Computed values

r2SCAN+rVV10 gives the (11-20) surface of Te2Se [R3m] (ending in Te2Se over Te2Se) a surface energy γ of 0.42 J/m^2.
HSE06 predicts that the (S_O–C_Si) defect complex in alpha-quartz SiO2 [No. 154] (remark: C_Si–S_O can rearrange into a lower defect; the host may rearrange around C_Si–S_O(+2); shallow levels aren't counted) has a highest stable q of 2 e.